Simulation summary

DFT-LDA run on Ga₃Al₃TeSe₂S₃ (space group #157), biaxially strained by +1% in the (0001) plane finished: energy relative to the unstrained cell = 1.573 meV/atom, mean in-plane stress, positive in tension = 1.126 GPa
r2SCAN+D3(BJ)-ATM run on In₂Al₂N₃P (space group #8), [001] axis strained uniaxially by +1% finished: energy relative to the unstrained cell = 0.797 meV/atom, uniaxial stress, positive in tension = 1.712 GPa
DFT-LDA run on ordered Sn₀.₅Ge₀.₂₅Si₀.₂₅ (space group #160), biaxially strained by +1.5% in the (0001) plane finished: energy relative to the unstrained cell = 4.905 meV/atom, mean in-plane stress, positive in tension = 1.874 GPa
PET-OMat-S+D3(BJ) (machine-learned potential) run on Cs2AuCl (space group Cmcm), -1.2% biaxial strain in the (001) plane finished: energy relative to the unstrained cell = 0.836 meV/atom, mean in-plane stress, positive in tension = -0.278 GPa
PET-OMat-S (machine-learned potential) run on w-BN (space group #186), biaxially strained by +0.5% in the (112̄0) plane finished: energy relative to the unstrained cell = 0.950 meV/atom, mean in-plane stress, positive in tension = 4.902 GPa
DFT (PBEsol) run on MgCd2Se3 (space group Cmc21), -1% biaxial strain in the (001) plane finished: energy relative to the unstrained cell = 1.372 meV/atom, mean in-plane stress, positive in tension = -0.806 GPa
r2SCAN meta-GGA run on ZrGeO₄ (space group #65), -2.25% biaxial strain in (010), no Poisson relaxation finished: energy relative to the unstrained cell = 27.05 meV/atom, mean in-plane stress, positive in tension = -17.69 GPa
PET-MAD-S 1.6 (machine-learned potential) run on RhCu5 (space group Cmmm), +5.4% shear strain between [100] and [001] finished: energy relative to the unstrained cell = 10.08 meV/atom, shear stress = 5.001 GPa